Simulation summary

Q: What does r2SCAN give for CrAs2O7 (space group P-1) (element: Li)?
A: The average binding energy of interstitial Li is 4.33 eV atom⁻¹, the mean lithium intercalation potential is 4.33 V, the ΔV/V_0 on Li insertion is 0.4 %, the number of Li atoms inserted per formula unit is 0.5 and the ΔE vs. competing phases (Li-filled host) is 16 meV/atom.